DFT results

According to ωB97X-D3(BJ), gaseous CCl4⁺ (doublet, in loosely held pieces, cation of: carbon tetrachloride) has a shortest carbon–chlorine distance of 1.639 angstrom.